Computed values

Crystal; Case; Functional; net Bader charge of the adsorbate [e]; Change in vacuum level on adsorption [eV]
SiHCl₃ on suspended monolayer hexagonal BN; undissociated, 0.74 molecules/nm²; r²SCAN+rVV10; 0.00; -0.21